Computed values

## CaP4 (calcium phosphide) (P21/c)
r²SCAN results
electron effective mass m*: 0.83 m₀

## MgGaInSe2STe (P1)
PET-MAD-S 1.6 (machine-learned potential) results
K_0: 34 GPa

## intermetallic Ca2Co2Cu (Immm), uud state
GGA-PBEsol results
⟨d_NN⟩: 2.575 angstrom

## V6NiP (vanadium nickel phosphide) (P-3)
r²SCAN results
mean atomic volume: 12.3 Å³/atom

## MgCd3SeTe3 (P3m1)
r²SCAN results
E_f: -0.72 eV atom⁻¹

## intermetallic Nb2Ti3Mo4 (P-3m1)
GGA-PBEsol results
DOS near E_F (about ±0.2 eV): 1.090 states/eV per atom

## BaIrAlO6 (barium iridium aluminum oxide) (P312)
r²SCAN results
mean atomic volume: 14.3 Å³/atom

## NaSbO3 (Cmcm), -2% uniaxial strain along [010]
r²SCAN results
direction-averaged hole mass m_h (harmonic mean): 1.391 m₀
ΔE vs. the undeformed cell: 4.507 meV atom⁻¹
uniaxial stress σ (positive in tension): -6.253 GPa

## BaAgBiS3 (barium silver bismuth sulfide) (P21/m)
r²SCAN results
remark: doubtful
direction-averaged hole mass m_h (harmonic mean): 1.535 m₀

## SrPtI6 (R-3m)
HSE06+D3 results
mean atomic volume: 43.4 Å³/atom

## intermetallic TaRh (Pmma)
optB88-vdW results
DOS near E_F (about ±0.4 eV): 0.831 states/eV per atom

## CaPd3Si2 (P6/mmm)
SevenNet-l3i5 (machine-learned potential) results
isotropic shear modulus μ (Hill approximation): 46.54 GPa
Young's modulus (Voigt–Reuss–Hill average): 124.0 GPa
c11: 165.1 GPa
c12: 77.26 GPa
c13: 104.0 GPa
c33: 238.6 GPa

## Ag2CdSiSTe3 (Cm), Cm configuration, 67% heteroatomic pairs
HSE results
mean atomic volume: 29.1 Å³/atom

## intermetallic NbRuCoAl (F-43m)
RPA@PBEsol results
remark: doubtful: it includes the strain energy of another functional's geometry
E_f: -0.46 eV atom⁻¹

## MnBeZn2S4 (manganese beryllium zinc sulfide) (I-42m), using the MgBeZn2S4 cell parameters
r²SCAN results
magnetization M: 0.62 μ_B/atom

## AsSe (P21/c), +1% uniaxial deformation along [010]
r²SCAN+D3(BJ) results
electron effective mass m*: 0.60 m₀

## intermetallic FePt2Ni (Pmmm)
GGA-PBEsol results
magnetization M: 1.02 μ_B/atom

## PbNbO3 (lead niobium oxide) (Pm-3m)
PBEsol+DMFT results
maximum long-time d-shell magnetic moment in the paramagnetic phase: 0.198 μ_B
maximum instantaneous local moment of a d shell: 1.490 μ_B
quasiparticle mass enhancement: 1.199

## Ba10N4SeS3 (P1)
HSE results
mean atomic volume: 31.0 Å³/atom

## ordered Si0.5Ge0.5S2 (I-4), under biaxial strain of -2% in the (100) plane
GGA-PBEsol results
electron effective mass m*: 0.71 m₀

## SrPtF6 (strontium platinum fluoride) (Fm-3m), under biaxial strain of +4.5% in the (001) plane
GGA-PBEsol results
remark: doubtful
direction-averaged hole mass m_h (harmonic mean): 7.143 m₀

## TaNbRuCo3 (R3m), +1.6% biaxial strain in the (11-20) plane
GGA-PBEsol results
remark: doubtful
magnetization M: 0.13 μ_B/atom

## LiCoSe2 (lithium cobalt selenide) (R-3m)
MS2 results
computed E_g^dir: 1.563 eV

## GdCoGe3 (I4mm)
PET-OMat-S (machine-learned potential) results
isotropic shear modulus μ (Hill approximation): 39.85 GPa
Young's modulus (Voigt–Reuss–Hill average): 105.0 GPa
c11: 149.6 GPa
c12: 74.91 GPa
c13: 64.35 GPa
c33: 158.1 GPa